Computed values

formula, case, theory, remark, "ε∞,⊥", high-frequency dielectric constant parallel to the c axis
Ca-Zr co-doped wurtzite AlN with 8.33% Ca and 8.33% Zr on the cation sites, "(0001) layer biaxially strained by 0%, one Al40Ca4Zr4N48 quasirandom cell, no configurational averaging", r²SCAN+rVV10, this method missed its lab check, 4.68, 4.90
wurtzite-type AlN with yttrium substituted on 33.3% of the cation sites, "relaxed lattice parameters and positions (zero stress), one Al32Y16N48 SQS, no configurational averaging", r2SCAN, the same calculation in r2SCAN+rVV10 missed its lab check, 5.15, 5.22
wurtzite GaN with Zn on 16.7% of the cation sites and Ti on 16.7% of the cation sites, "(0001) film at +2% biaxial strain, one quasi-random Ga32Zn8Ti8N48 cell", r2SCAN, the same calculation in r2SCAN+rVV10 missed its lab check, 6.25, 6.43
wurtzite-type GaN with lanthanum substituted on 41.7% of the cation sites, "relaxed lattice parameters and positions (zero stress), one Ga28La20N48 SQS, no configurational averaging", r²SCAN+rVV10, this method missed its lab check, 7.13, 7.03